Formula	Case	Functional	Remark	Result
bare (-111)-oriented monoclinic HfO2 surface	one impact of a neutral 5 eV H atom, incident along the normal, aimed at a point 0.1 Å from the highest Hf atom, on a line that passes 1.69 Å from O at the top and 0.10 Å from Hf 0.9 Å below the top, slab at 0 K, depths below the host's highest atom, negative above it	r2SCAN molecular dynamics	one trajectory, not a mean	projectile nearest-neighbour distance after 12.5 fs 1.79 Å; projectile nearest-neighbour distance after 14.5 fs 2.10 Å; projectile nearest-neighbour distance after 16.5 fs 2.53 Å; projectile nearest-neighbour distance after 18.6 fs 3.03 Å
clean Pt(111)	one impact of a neutral 6.8 eV Xe atom, incident at 45° from the normal, on a line that passes 1.69 Å from Pt at the top and 0.41 Å from Pt at the top, slab at 0 K, depths below the host's highest atom, negative above it	r2SCAN molecular dynamics	one trajectory, not a mean	projectile nearest-neighbour distance after 1.3 fs 4.46 Å; projectile nearest-neighbour distance after 24 fs 4.04 Å; projectile nearest-neighbour distance after 44.4 fs 3.46 Å; projectile nearest-neighbour distance after 64.8 fs 2.91 Å; projectile nearest-neighbour distance after 85.6 fs 2.42 Å; projectile nearest-neighbour distance after 104 fs 2.21 Å